With r2SCAN+rVV10, we obtain for the etch step (*O)3Si(CH3) + H2O(g) → (*O)2Si(CH3)(OH) + *OH (H2O breaking the Si-O back bond) on amorphous SiO<sub>2</sub> functionalized with Si-CH<sub>3</sub> at 4.1 groups per nm² (scission of the 1.66 Å bond at the Si with starting bonds Si-O 1.61, 1.64, 1.66 Å and Si-C 1.84 Å, in-plane cell area 1.45 nm²) (remark: one patch of a glass that a learned potential made; one site of one small amorphous model) a pre-reaction highest occupied energy level of the slab with respect to vacuum of -7.25 eV, a lowest unoccupied orbital energy of the initial slab on the absolute vacuum scale of -1.11 eV and a dipole change Δμ per cell along the outward surface normal (TS minus starting surface) of 0.10 e Å. Calculations on the reaction NH3(g) → NH2* + H* (dissociative adsorption) at facing atoms of two dimer rows (bare Si and bare Si) on clean Si(001)-2×1 (2.36 nm² cell) with r2SCAN+rVV10 (remark: its k-points omit Γ, so the gap may be too wide) yield a vacuum-aligned highest occupied eigenvalue of the initial slab of -5.35 eV and a position of the initial slab's lowest empty electronic state relative to E<sub>vac</sub> of -4.77 eV. Calculations on the etch step (*N)3Si(NH2) + HF(g) + HF(g) → (*N)3SiF + HF(g) + NH3(g) (HF replacing NH2, with a second HF as the proton's relay) on amorphous Si<sub>3</sub>N<sub>4</sub> slab bearing 4.3 NH<sub>2</sub> and 4.3 NH per square nanometer of surface (reaction site: Si, initial bonds to N: 1.72, 1.75, 1.77 and 1.77 Å, bond broken: 1.72 Å, cell area: 1.16 nm²) with r2SCAN+rVV10 (remark: its edge-sharing tetrahedra may be unusually reactive; one patch of a glass that a learned potential made; one site of one small amorphous model; the surface is metastable, as it has a lower form) yield a vacuum-aligned highest occupied level of the product slab, free of gaseous products of -4.72 eV, a position of the slab's lowest empty electronic level after the step and loss of any gaseous product (vacuum level set to zero) of -0.85 eV and an outward surface dipole change per cell from before to after the step, with any gas-phase product removed of -0.14 e Å.